First-principles data

At the r²SCAN level, Y₃ScS₆ [R-3] shows an Y c-axis RMS displacement at 298 K of 0.093 angstrom, an rms displacement of Y perpendicular to c at 298 K of 0.090 angstrom, a Sc c-axis RMS displacement at 298 K of 0.096 angstrom, an rms displacement of Sc perpendicular to c at 298 K of 0.090 angstrom, a S c-axis RMS displacement at 298 K of 0.105 angstrom and an rms displacement of S perpendicular to c at 298 K of 0.093 angstrom.
At the r²SCAN level, NZP-type KZr₂(PO₄)₃ shows a K c-axis RMS displacement at 298 K of 0.091 angstrom, an rms displacement of K perpendicular to c at 298 K of 0.239 angstrom, a Zr c-axis RMS displacement at 298 K of 0.062 angstrom, an rms displacement of Zr perpendicular to c at 298 K of 0.069 angstrom, a P c-axis RMS displacement at 298 K of 0.075 angstrom and an rms displacement of P perpendicular to c at 298 K of 0.073 angstrom.
According to r²SCAN+U, K₂TiF₅ [Pnma] has an rms displacement of F along the a axis at 298 K of 0.137 angstrom, a root mean square displacement (RMSD) of F along the crystallographic b axis at 298 K of 0.133 angstrom and a F c-axis RMS displacement at 298 K of 0.147 angstrom.
According to r²SCAN+rVV10, K₃Fe₂Se₄ [Pnma] has an rms displacement of K along the a axis at 298 K of 0.150 angstrom, a root mean square displacement (RMSD) of K along the crystallographic b axis at 298 K of 0.160 angstrom, a K c-axis RMS displacement at 298 K of 0.148 angstrom, an rms displacement of Fe along the a axis at 298 K of 0.118 angstrom, a root mean square displacement (RMSD) of Fe along the crystallographic b axis at 298 K of 0.110 angstrom and a Fe c-axis RMS displacement at 298 K of 0.121 angstrom.
According to r²SCAN+U+rVV10, MnPdO4 [C2/m] has an rms displacement of Mn along the a axis at 298 K of 0.089 angstrom, a root mean square displacement (RMSD) of Mn along the crystallographic b axis at 298 K of 0.055 angstrom, a Mn c-axis RMS displacement at 298 K of 0.055 angstrom, an rms displacement of Pd along the a axis at 298 K of 0.086 angstrom, a root mean square displacement (RMSD) of Pd along the crystallographic b axis at 298 K of 0.051 angstrom and a Pd c-axis RMS displacement at 298 K of 0.051 angstrom.
At the r²SCAN level, triclinic CuWO₄ shows an rms displacement of O along the a axis at 298 K of 0.083 angstrom, a root mean square displacement (RMSD) of O along the crystallographic b axis at 298 K of 0.081 angstrom and an O c-axis RMS displacement at 298 K of 0.090 angstrom.
According to r²SCAN, diaspore (AlO(OH)) [Pnma] has an rms displacement of H along the a axis at 298 K of 0.134 angstrom, a root mean square displacement (RMSD) of H along the crystallographic b axis at 298 K of 0.135 angstrom and a H c-axis RMS displacement at 298 K of 0.096 angstrom.
According to r²SCAN+rVV10, Cs2Au2TiTe4 [C222] has an rms displacement of Ti along the a axis at 298 K of 0.105 angstrom, a root mean square displacement (RMSD) of Ti along the crystallographic b axis at 298 K of 0.110 angstrom, a Ti c-axis RMS displacement at 298 K of 0.105 angstrom, an rms displacement of Te along the a axis at 298 K of 0.124 angstrom, a root mean square displacement (RMSD) of Te along the crystallographic b axis at 298 K of 0.131 angstrom and a Te c-axis RMS displacement at 298 K of 0.125 angstrom.